DFT results

| Formula | System | Method | B-Br distance (bond that the reaction forms) [Å] | B-Br Mayer bond order (bond that the reaction forms) |
|---|---|---|---|---|
| association complex formed by ScBr3 and BCl3 in the gas phase before they exchange ligands to yield ScBr2Cl and BBrCl2 | calculated as a singlet | ωB97X-D3(BJ) | 3.25 | 0.06 |